Ca4ZrPd5, film, in (110) orientation,, approx. thickness: 10 Å, orientation: {110} (parent cubic basis); DFT-HSE06 (remark: doubtful: this k-mesh is coarse for a metal); E_vac − EF: 3.07 eV
Mg2PdSn2 (101) (I4_1/amd), 9.1 Å thick layer; r2SCAN+rVV10; E_vac − EF: 3.85 eV
Hf2Ta2C3 (11-20) (R3m), 4.8 Å thick layer; BEEF-vdW; E_vac − EF: 3.89 eV
Zr2AlN (11-20) (R-3m), 6.4 Å thick layer; DFT-PBEsol; E_vac − EF: 3.10 eV
Mn2Co3Al (010) (Cmmm), 11.9 Å thick layer; DFT-PBEsol; E_vac − EF: 4.96 eV
Cu2Al5 (110) (I4/mmm), 9.9 Å thick layer; DFT-HSE06; E_vac − EF: 4.47 eV
FeAu4, film, in (101) orientation,, approx. thickness: 8 Å, orientation: {551} (parent cubic basis); DFT (LDA); E_vac − EF: 5.28 eV
HfRhPtIn (100) (I-4m2), 8.4 Å thick layer; HSEsol+SOC; E_vac − EF: 4.41 eV
Zr4ZnSb (101) (P4/mcc), 8.6 Å thick layer; DFT-PBEsol; E_vac − EF: 3.68 eV
TaMoSe3Te (Cm), sheet, 2 layers; r2SCAN+rVV10 (remark: doubtful); E_vac − EF: 5.24 eV
NiSn2 (010) (Pnma), 8.0 Å thick layer; DFT (LDA); E_vac − EF: 4.62 eV
Mg2Ga2Al3 (100) (C2/m), 9.5 Å thick layer; DFT-HSE06; E_vac − EF: 4.07 eV